compound	space group	case	functional	remark	result
α-quartz silicon dioxide	P3₂21, No. 154	Ga-S pair (Ga_Si–S_O)	r²SCAN	Ga_Si–S_O(+3) has rearranged away from the named sites; Ga_Si–S_O(+3) may not be converged; S_O(+2) may not be converged; the host may rearrange around S_O(+2)	complex binding energy (positive means attraction) for Ga_Si⁺ + S_O²⁺ → (Ga_Si-S_O)³⁺ 3.68 eV
Mn₆Ga₂C	P4/mmm, No. 123	(100)-oriented surface, outermost layer Mn₂Ga₂, subsurface Mn₄C and, on the other side, outermost layer Mn₄C, subsurface Mn₂Ga₂	r²SCAN	-	mean surface energy γ 1.49 J/m2; mean surface stress (f_xx + f_yy)/2 (tension positive) 1.6 N/m